Boltzmann equation in PBEsol predicts that scandium orthoaluminate (space group P6$_{3}$cm) (temperature: 300) has an average phonon thermal conductivity at 300 K from Boltzmann transport with the PBEsol functional of 16.49 W/(m K), a lattice thermal conductivity along the least conductive direction at 300 K (BTE, PBEsol) of 16.04 W/(m K), a lattice thermal conductivity anisotropy κ$_{max}$/κ$_{min}$ at 300 K (PBEsol, BTE) of 1.08, an average phonon linewidth-to-frequency ratio at 300 K from the Boltzmann transport equation with PBEsol of 1.23 % and an interband tunnelling share of κ$_{lat}$ at 300 K (Boltzmann equation, PBEsol functional) of 6.00 %.
Boltzmann equation in PBEsol predicts that Sr$_{4}$Al$_{6}$O$_{12}$Te sodalite (temperature: 300) has an average phonon thermal conductivity at 300 K from Boltzmann transport with the PBEsol functional of 1.42 W/(m K), a lattice thermal conductivity along the least conductive direction at 300 K (BTE, PBEsol) of 1.42 W/(m K), a lattice thermal conductivity anisotropy κ$_{max}$/κ$_{min}$ at 300 K (PBEsol, BTE) of 1.00, an average phonon linewidth-to-frequency ratio at 300 K from the Boltzmann transport equation with PBEsol of 5.52 % and an interband tunnelling share of κ$_{lat}$ at 300 K (Boltzmann equation, PBEsol functional) of 36.58 %.